First-principles data

HISS gives ScZr2Zn5 [I4/mmm] a near-Fermi-level density of states (DOS, window half-width ≈ 0.2 eV) of 0.368 states/eV per atom.